{"compound": "tetragonal AsInPt5", "space_group": "#123", "method": "r2SCAN", "interband ε2 (0.5 eV)": 13, "interband ε2 (0.75 eV)": 23, "interband ε2 (1 eV)": 37, "interband ε2 (1.25 eV)": 51, "interband ε2 (1.5 eV)": 49, "interband ε2 (2 eV)": 34}
{"compound": "orthorhombic Au5Cu6Zn", "space_group": "#71", "method": "r2SCAN", "interband ε2 (3 eV)": 6.8, "interband ε2 (5 eV)": 4.8}
{"compound": "tetragonal AsPd6Sc", "space_group": "#123", "method": "r2SCAN", "interband ε2 (0.5 eV)": 46, "interband ε2 (0.75 eV)": 42, "interband ε2 (1 eV)": 41, "interband ε2 (1.25 eV)": 27, "interband ε2 (1.5 eV)": 25, "interband ε2 (2 eV)": 29}
{"compound": "orthorhombic Ca2CuGaNi", "space_group": "#44", "method": "r2SCAN", "interband ε2 (3 eV)": 5.9, "interband ε2 (5 eV)": 4.3}
{"compound": "orthorhombic LaPt", "space_group": "#62", "method": "r2SCAN", "interband ε2 (3 eV)": 14, "interband ε2 (5 eV)": 9.1}
{"compound": "tetragonal Al8Mn4U", "space_group": "#139", "method": "r2SCAN", "interband ε2 (3 eV)": 15, "interband ε2 (5 eV)": 11}
{"compound": "VRu5Ga4", "space_group": "P4/mmm", "method": "r2SCAN", "interband ε2 (0.5 eV)": 53, "interband ε2 (0.75 eV)": 40, "interband ε2 (1 eV)": 27, "interband ε2 (1.25 eV)": 17, "interband ε2 (1.5 eV)": 18, "interband ε2 (2 eV)": 18}
{"compound": "rhombohedral Au4LaPt", "space_group": "#160", "method": "r2SCAN", "interband ε2 (3 eV)": 13, "interband ε2 (5 eV)": 8.5}